Simulation summary

Crystal, Symmetry, Theory, Result
Ir5RuV4, P4/mmm, r2SCAN meta-GGA, interband contribution to ε_2 at 3 eV 28; interband contribution to ε_2 at 5 eV 9.8
AlCa8Zn2, Immm, r2SCAN meta-GGA, interband contribution to ε_2 at 0.5 eV 56; interband contribution to ε_2 at 0.75 eV 48; interband contribution to ε_2 at 1 eV 34; interband contribution to ε_2 at 1.25 eV 26; interband contribution to ε_2 at 1.5 eV 18; interband contribution to ε_2 at 2 eV 7.7
La2Pd3Zn, Fmmm, r2SCAN meta-GGA, interband contribution to ε_2 at 0.5 eV 49; interband contribution to ε_2 at 0.75 eV 37; interband contribution to ε_2 at 1 eV 34; interband contribution to ε_2 at 1.25 eV 22; interband contribution to ε_2 at 1.5 eV 17; interband contribution to ε_2 at 2 eV 14
W2RhPt5, Amm2, r2SCAN meta-GGA, interband contribution to ε_2 at 0.5 eV 62; interband contribution to ε_2 at 0.75 eV 65; interband contribution to ε_2 at 1 eV 42; interband contribution to ε_2 at 1.25 eV 47; interband contribution to ε_2 at 1.5 eV 37; interband contribution to ε_2 at 2 eV 35
Y3IrAu2In3, P-62m, r2SCAN meta-GGA, interband contribution to ε_2 at 3 eV 11; interband contribution to ε_2 at 5 eV 7.6
AlC2Ta4, Cmcm, r2SCAN meta-GGA, interband contribution to ε_2 at 3 eV 15; interband contribution to ε_2 at 5 eV 11
Mg3Ag4Al, R-3m, r2SCAN meta-GGA, interband contribution to ε_2 at 3 eV 7.6; interband contribution to ε_2 at 5 eV 2.1
Al10Ru2Sc, Cmcm, r2SCAN meta-GGA, interband contribution to ε_2 at 0.5 eV 46; interband contribution to ε_2 at 0.75 eV 38; interband contribution to ε_2 at 1 eV 38; interband contribution to ε_2 at 1.25 eV 29; interband contribution to ε_2 at 1.5 eV 29; interband contribution to ε_2 at 2 eV 29